First-principles data

According to r2SCAN meta-GGA, Y₃HfN₄ (space group C2/m) has an E_form of -1.98 eV atom⁻¹.

According to AFQMC on the volume (with the RPA's size correction), KAg₂Cl₃ (space group Immm) has a B0 (AFQMC) of 23.7 GPa, an equilibrium volume V0 from auxiliary-field QMC of 24.81 Å^3/atom and an auxiliary-field quantum Monte Carlo correction to the volume of 1.7 %.

According to r2SCAN+rVV10, VBO₄ (space group I4̄) has a mass density of 2.62 g/cc, an E_hull (compound itself excluded from the hull) of 39 meV per atom and a cohesive energy of the solid of 6.27 eV atom⁻¹.

According to r2SCAN meta-GGA, ScIr₂B₂ (space group I4/mmm) has a calculated band-gap energy of 0.00 eV.

At the r2SCAN+rVV10 level, RbHgBi (space group P6₃/mmc) shows a ΔE (half-Heusler) of 186 meV per atom.

According to r2SCAN meta-GGA, SrCa3O4 (space group Pm-3m) has a shear elastic modulus of 74 GPa and a Young's modulus (Y) of 182 GPa.

At the r2SCAN meta-GGA level, a Ca₁₂Be₁₇O₂₉(111) slab (space group F4̄3m) shows a surface formation energy of 0.89 J/m^2.

At the r2SCAN meta-GGA level, LuPdGa (space group P6̄2m) shows a B0 of 114 GPa.

At the r2SCAN meta-GGA level, a Sc₂Zn(001) slab (space group Cmcm) shows a WF of 3.53 eV.

At the r2SCANh level, K₂FeO₄ (space group Pnma) shows a calculated band-gap energy of 3.05 eV.

According to r2SCAN+rVV10, Sr2AuSb (space group Fm-3m) has a mass density of 6.82 g/cc, an E_hull (compound itself excluded from the hull) of 16 meV per atom and a cohesive energy of the solid of 3.68 eV atom⁻¹.

At the r2SCAN meta-GGA level, Y3NiGaS7 (space group P63) shows a shear elastic modulus of 38 GPa and a Young's modulus (Y) of 96 GPa.